First-principles data

Y4C2Te (R-3m), (11-20) surface, 7.4 Å film by HSE06 (remark: doubtful: it includes the strain energy of another functional's geometry) => surface energy σ 0.97 J/m2
WCrFeAl (F-43m) by r²SCAN => average volume per atom 12.8 A^3/atom
matlockite-type BaFCl, (100) face, 6.5 Å slab by PBEsol => EA 1.14 eV
MgZn7S5Se3 (P3m1), P substituting for S (site 5 of 5), 1 in 15 by SevenNet-l3i5 (machine-learned potential) => energy of substitution 1.81 eV
Cs2CuMnI2Cl4 (Fmmm) by M06-SX (remark: doubtful: it includes the strain energy of another functional's geometry) => enthalpy of mixing ΔH_mix from the I4/mmm end members Cs₂CuMnCl₆ and Cs₂CuMnI₆ 15.12 meV/atom
In₂Zn₂S₅ (R3m) by BEEF-vdW => formation energy -0.66 eV atom⁻¹
Ag₅La₄Sr (P4/mmm), (110) face, 8.0 Å slab by PET-MAD-S 1.6 (machine-learned potential) (remark: doubtful: the cells may differ in a second way, such as a distortion that only some of them made, so their differences needn't come from the stated change) => surface energy σ 0.76 J/m2
Ga₃RuMg₂ (R3̄m), substitutional Al impurity at the Ga site, substitution level 1/12 by PBEsol => DOS within ~0.4 eV of E_F 0.397 states/eV per atom